* VCrCoSi in F-43m: r2SCAN meta-GGA real part of the dielectric function at 633 nm 12, imaginary relative permittivity (2nk) at 633 nm 23
* CaPdGa2Al in Imm2: r2SCAN meta-GGA real part of the dielectric function at 633 nm -10, imaginary relative permittivity (2nk) at 633 nm 21
* ScPtSi2 in Pnma: r2SCAN meta-GGA real part of the dielectric function at 633 nm 6.2, imaginary relative permittivity (2nk) at 633 nm 17
* HfPd6Ge in Cmmm: r2SCAN meta-GGA real part of the dielectric function at 633 nm 4.8, imaginary relative permittivity (2nk) at 633 nm 29